First-principles data

Within HSE06 hybrid DFT, LiNb3O8 (space group P-62m) is found to have a magnetic moment of 0.00 Bohr magnetons per atom. In3SbTe2 (space group I4/mmm) was studied in r2SCAN+rVV10, where its magnetic moment equals 0.00 Bohr magnetons per atom. α′-HfMo2O8 was studied in PBE0, where its magnetic moment equals 0.00 Bohr magnetons per atom. Within optB86b-vdW, Ti4CCl4 (space group P-3m1) is found to have a magnetic moment of 0.00 Bohr magnetons per atom. CsHBr2 (space group Immm) was studied in PBE0, where its magnetic moment equals 0.00 Bohr magnetons per atom. Pt2B (space group P-3m1) was studied in GGA-PBE, where its magnetic moment equals 0.00 Bohr magnetons per atom. NaTbW2O8 (space group P2) was studied in r2SCAN meta-GGA (remark: 4f moments left out), where its magnetic moment equals 0.00 Bohr magnetons per atom. Within HSE06 hybrid DFT, MgCrMoO4 (space group C2) is found to have a magnetic moment of 0.00 Bohr magnetons per atom. Ba2LaTaO6 (space group C2/m) was studied in HSE06 hybrid DFT, where its magnetic moment equals 0.00 Bohr magnetons per atom. Within r2SCAN meta-GGA, Bi2Sn2Te5 (space group P-3m1) is found to have a magnetic moment of 0.00 Bohr magnetons per atom. Os2AlSi (space group Fm-3m) was studied in r2SCAN meta-GGA, where its magnetic moment equals 0.00 Bohr magnetons per atom. BiF4 (space group P4/nbm) was studied in r2SCAN+rVV10, where its magnetic moment equals 0.00 Bohr magnetons per atom. Within r2SCAN meta-GGA, CaThTa2O8 (space group C2) is found to have a magnetic moment of 0.00 Bohr magnetons per atom. Sc3Ir (space group Pnma) was studied in r2SCAN meta-GGA, where its magnetic moment equals 0.00 Bohr magnetons per atom. Within r2SCAN meta-GGA, PaZn3 (space group P6_3/mmc) is found to have a magnetic moment of 0.00 Bohr magnetons per atom. Within r2SCAN meta-GGA, BaPtSn3 (space group Pm-3m) is found to have a magnetic moment of 0.00 Bohr magnetons per atom.